Simulation summary

- hydroxylated α-cristobalite SiO2(101) with 4.9 single silanols per nm², reaction O-Hf(NEt2)3* + O → O-Hf(NEt2)2(NEtCHMe)* + OH (hydrogen abstraction by a radical; following O-H* + Hf(NEt2)4 → O-Hf(NEt2)3* + HNEt2; the grafted Hf is bonded to one O and one OH of the surface), 1.63 nm² simulation cell: HSE06-D3(BJ)//r2SCAN+rVV10 (remark: not checked against measurements) reaction energy (from the separated reactants to the separated products) -0.64 eV
- *SiHF → *SiF + *H over Mo(111): r2SCAN+rVV10//rev-vdW-DF2 (remark: not checked against measurements) reaction energy (each species adsorbed separately) -0.28 eV
- Langmuir–Hinshelwood step EtCp_ad + O_ad → cyclo[C(CHCH3)CHCHCHCH]_ad + OH_ad on Ru(10-11): optB88-vdW//rev-vdW-DF2 (remark: not checked against measurements) reaction energy (each species adsorbed separately) -0.01 eV
- Rh(CH2CHCCH2)* → Rh* + CH2CHCCH2* on the Rh(211) surface: RPBE//rev-vdW-DF2 (remark: this method puts whole depositions too far uphill) reaction energy (each species adsorbed separately) 0.60 eV
- amorphous Al2O3 with 7.2 OH per nm², reaction WF6 → WF5* + F* at a full inhibitor layer of aniline (bound by aniline + OH* → C6H6N* + H2O; 4.5 per nm²), 1.11 nm² cell: r2SCAN+rVV10 (remark: not checked against measurements; one patch of a glass that a learned potential made; the slab has a lower form) reaction energy (from the separated reactants to the adsorbed products) 1.81 eV
- surface reaction Si2H6* + Br* → SiH3SiH2* + HBr* on the Si-terminated (112) surface of tetragonal MoSi2: r2SCAN+rVV10//rev-vdW-DF2 (remark: not checked against measurements) reaction energy (each species adsorbed separately) 0.65 eV
- reaction Rh(CO)* → Rh* + CO* on Si-terminated MnP-type RhSi(011) (axes b < a < c): rev-vdW-DF2 (remark: this method puts whole depositions too far uphill) reaction energy (each species adsorbed separately) 0.85 eV